DFT results

When HfTiSe4 [P-3m1] is calculated with DFT (PBE), the density of states within about 0.4 eV of the Fermi level is 0.229 states/eV per atom.
We ran DFT (PBEsol) on N_C (site 5 of 5) in W2Si3C5 [No. 156] (6.67% N) (remark: doubtful: the cells may differ in a second way, such as a distortion that only some of them made, so their differences needn't come from the stated change) and found that its density of states within about 0.4 eV of the Fermi level is 0.336 states/eV per atom.